First-principles data

GGA-PBEsol predicts that the (001) surface of ε-FeSi in P213 (4.4 Å film) has a magnetization M of 0.74 μ_B/atom. vdW-DF-C09 gives a slab cut parallel to the (110) plane of VPtSi (about 8 Å thick (on the ordered crystal's own axes), with Nb for the outermost Si) a magnetization M of 0.30 μ_B/atom. GGA-PBE predicts that Cu3Au-type MnNi₃(111) (4.1 Å film) has a magnetization M of 1.40 μ_B/atom. GGA-PBE gives YMn6Sn2Si2Ge2 in P6/mmm a magnetization M of 0.91 μ_B/atom. GGA-PBE gives Co₃Pd(100) in #44 (7.7 Å film) a magnetization M of 1.46 μ_B/atom. GGA-PBEsol predicts that a slab cut parallel to the (110) plane of iron platinum (about 11 Å thick ({100} on the underlying cubic axes), with Si for the outermost Fe) has a magnetization M of 1.03 μ_B/atom. LDA gives a slab cut parallel to the (100) plane of WRuO₄ (about 10 Å thick ({110} on the underlying tetragonal axes), with Se for the outermost O) a magnetization M of 0.10 μ_B/atom. r²SCAN predicts that the (001) surface of FeMoSi2 in P21 (14.0 Å film) has a magnetization M of 0.55 μ_B/atom.